{"compound": "MgMnGaO4", "space_group": "P4122", "method": "HSE", "magnitude of the largest Mn magnetic moment within atomic spheres [μB]": 3.36}
{"compound": "Mn4AgLa3O12", "space_group": "P2", "method": "HSE", "magnitude of the largest Mn magnetic moment within atomic spheres [μB]": 3.12}
{"compound": "ZrNaCs2Br6", "space_group": "Fm-3m", "method": "HSE", "magnitude of the largest Zr magnetic moment within atomic spheres [μB]": 0.61}
{"compound": "V3MgO9", "space_group": "C2/c", "method": "HSE", "magnitude of the largest O magnetic moment within atomic spheres [μB]": 0.45, "magnitude of the largest V magnetic moment within atomic spheres [μB]": 0.17}
{"compound": "Zn2NaCs3F9", "space_group": "P-3m1", "method": "HSE", "magnitude of the largest Zn magnetic moment within atomic spheres [μB]": 0.12, "magnitude of the largest F magnetic moment within atomic spheres [μB]": 0.11}
{"compound": "FeAgF4", "space_group": "Cmcm", "method": "HSE", "magnitude of the largest Fe magnetic moment within atomic spheres [μB]": 4.07, "magnitude of the largest F magnetic moment within atomic spheres [μB]": 0.11}
{"compound": "MnCaP4O12", "space_group": "C2/c", "method": "HSE", "magnitude of the largest Mn magnetic moment within atomic spheres [μB]": 4.26}
{"compound": "CoAm2S2O14Te2", "space_group": "P-1", "method": "HSE", "magnitude of the largest Am magnetic moment within atomic spheres [μB]": 5.46, "magnitude of the largest Co magnetic moment within atomic spheres [μB]": 2.63}